[r2SCAN meta-GGA] TiNb₂Cu (space group R3̄m): calculated band gap = 0.00 eV
[r2SCAN meta-GGA] Sc₂GeS₅ (space group Imm2): calculated band gap = 1.55 eV